{"compound": "ordered Si0.5Sn0.5", "space_group": "Pmna", "system": "Al substitutional on Sn, 1 of 16 replaced", "method": "DFT (PBEsol)", "substitution energy [eV]": -0.09}
{"compound": "NaMgIrH6", "space_group": "F-43m", "system": "Mn substitutional on Ir, 1 of 4 replaced", "method": "DFT-LDA", "remark": "doubtful: it includes the strain energy of another functional's geometry", "substitution energy [eV]": 3.16}
{"compound": "In6P2As3Sb", "space_group": "C2", "system": "Se substitutional on P (site 1 of 2), 1 of 6 replaced", "method": "PBEsol+D3(BJ)", "remark": "doubtful: it includes the strain energy of another functional's geometry", "substitution energy [eV]": -0.21}
{"compound": "Au2ZnAt4", "space_group": "P-42m", "system": "In substituting for Zn, 1 in 4", "method": "DFT (r2SCAN)", "substitution energy [eV]": 0.65}
{"compound": "Ba2Pt3Ga", "space_group": "Pmm2", "system": "Si substitutional on Ga, 1 of 4 replaced", "method": "BEEF-vdW", "remark": "doubtful: it includes the strain energy of another functional's geometry", "substitution energy [eV]": -0.15}
{"compound": "Pb5Sn2S5Se2", "space_group": "Cm", "system": "Ga substituting for Pb (site 1 of 5), 1 in 15", "method": "DFT-LDA", "remark": "doubtful: it includes the strain energy of another functional's geometry", "substitution energy [eV]": 0.74}
{"compound": "MgZr5In6", "space_group": "P-1", "system": "Sc substitutional on Zr (next to 8 In, 1 Mg and 3 Zr), 1 of 10 replaced", "method": "hybrid DFT (HSE06)", "substitution energy [eV]": -0.22}
{"compound": "Zr5TaGe4", "space_group": "P4/m", "system": "Si substituting for Ge, 1 in 12", "method": "DFT (PBEsol)", "substitution energy [eV]": -0.18}
{"compound": "YAlCO", "space_group": "R-3m", "system": "As substitutional on C, 1 of 8 replaced", "method": "optB86b-vdW", "remark": "doubtful: it includes the strain energy of another functional's geometry", "substitution energy [eV]": -0.41}
{"compound": "SrPuO4", "space_group": "R-3m", "system": "N substitutional on O (4-fold site), 1 of 16 replaced", "method": "MACE-MPA-0 (machine-learned potential)", "substitution energy [eV]": 4.18}
{"compound": "M-type gadolinium tantalate", "space_group": "C2/c", "system": "Pt substitutional on Ta, 1 of 4 replaced", "method": "BEEF-vdW", "remark": "doubtful: it includes the strain energy of another functional's geometry", "substitution energy [eV]": 10.32}
{"compound": "In7Sn3", "space_group": "P63mc", "system": "Mg substitutional on In (6-fold site), 1 of 28 replaced", "method": "hybrid DFT (HSE06)", "substitution energy [eV]": -0.34}
{"compound": "Co2Al5", "space_group": "P63/mmc", "system": "In substituting for Al (next to 10 Al and 3 Co), 1 in 20", "method": "r²SCAN+rVV10", "substitution energy [eV]": 0.92}
{"compound": "In2AlBP4", "space_group": "Amm2", "system": "Pb substitutional on Al, 1 of 4 replaced", "method": "DFT-LDA", "remark": "doubtful: it includes the strain energy of another functional's geometry", "substitution energy [eV]": 2.41}
{"compound": "SrMg2Sn2", "space_group": "Cmme", "system": "Pb substitutional on Sn (4-fold site), 1 of 12 replaced", "method": "PET-OMAD-S (machine-learned potential)", "substitution energy [eV]": 0.24}
{"compound": "TiNbWAl9", "space_group": "Cm", "system": "Ta substitutional on Nb, 1 of 5 replaced", "method": "DFT (PBEsol)", "substitution energy [eV]": 0.42}
{"compound": "Ta2PdS6", "space_group": "C2/m", "system": "Si substitutional on S (site 3 of 3), 1 of 18 replaced", "method": "DFT-LDA", "remark": "doubtful: it includes the strain energy of another functional's geometry", "substitution energy [eV]": 2.43}
{"compound": "CrPd5Te", "space_group": "P4/mmm", "system": "P substitutional on Te, 1 of 4 replaced", "method": "MACE-MPA-0 (machine-learned potential)", "remark": "not the ground state", "substitution energy [eV]": -0.27}
{"compound": "stannite copper cadmium tin selenide", "system": "Bi substitutional on Sn, 1 of 4 replaced", "method": "hybrid DFT (HSE06)", "remark": "doubtful: it includes the strain energy of another functional's geometry", "substitution energy [eV]": 1.41}
{"compound": "MgSc6In", "space_group": "P4/mmm", "system": "Ta substitutional on Sc (next to 2 In, 2 Mg and 8 Sc), 1 of 24 replaced", "method": "DFT (r2SCAN)", "substitution energy [eV]": 0.72}
{"compound": "ordered Ta2W2.5Mo0.5", "space_group": "P4/mmm", "system": "Zr substitutional on Ta (site 1 of 2), 1 of 16 replaced", "method": "SG4", "remark": "doubtful: it includes the strain energy of another functional's geometry", "substitution energy [eV]": 0.84}
{"compound": "Nb4O5", "space_group": "P42/nmc", "system": "N substitutional on O (site 1 of 2), 1 of 20 replaced", "method": "DFT (r2SCAN)", "substitution energy [eV]": 2.89}
{"compound": "Ca2AgCu4As3", "space_group": "C222", "system": "Te substitutional on As (4-fold site), 1 of 9 replaced", "method": "DFT (r2SCAN)", "substitution energy [eV]": 0.11}
{"compound": "In5PAs3Sb", "space_group": "C2", "system": "S substitutional on As (site 2 of 3), 1 of 9 replaced", "method": "hybrid DFT (HSE06)", "remark": "doubtful: it includes the strain energy of another functional's geometry", "substitution energy [eV]": 0.42}
{"compound": "ordered ZnSe0.8Te0.2", "space_group": "Cm", "system": "Ga substitutional on Zn (next to 3 Se and 1 Te), 1 of 15 replaced", "method": "r²SCAN+rVV10", "substitution energy [eV]": 1.56}
{"compound": "Ti2TaZn6", "space_group": "P6/mmm", "system": "Mg substitutional on Zn, 1 of 18 replaced", "method": "SevenNet-l3i5 (machine-learned potential)", "substitution energy [eV]": 0.64}
{"compound": "BaSi4O9", "space_group": "P-6c2", "system": "Ga substituting for Si (6-fold site), 1 in 8", "method": "MACE-MPA-0+D3(BJ) (machine-learned potential)", "substitution energy [eV]": 3.78}
{"compound": "Rb2FeSe2O6", "space_group": "R-3m", "system": "Cu substitutional on Fe, 1 of 4 replaced", "method": "r²SCAN+rVV10", "remark": "doubtful: it includes the strain energy of another functional's geometry", "substitution energy [eV]": 1.13}
{"compound": "YRu4Sn6", "space_group": "I-42m", "system": "In substitutional on Sn (site 1 of 2), 1 of 18 replaced", "method": "DFT-LDA", "remark": "doubtful: it includes the strain energy of another functional's geometry", "substitution energy [eV]": 0.84}
{"compound": "Pt3Bi4Te2", "space_group": "P31m", "system": "I substitutional on Te, 1 of 6 replaced", "method": "r²SCAN+SOC", "remark": "doubtful: it includes the strain energy of another functional's geometry", "substitution energy [eV]": 0.41}
{"compound": "SrCuO2", "space_group": "Cmcm", "system": "S substituting for O (3-fold site), 1 in 16", "method": "DFT (PBEsol)", "substitution energy [eV]": 2.31}
{"compound": "Nb2Fe3Co", "space_group": "R-3m", "system": "Au substitutional on Co, 1 of 4 replaced", "method": "SevenNet-0 (machine-learned potential)", "substitution energy [eV]": 1.19}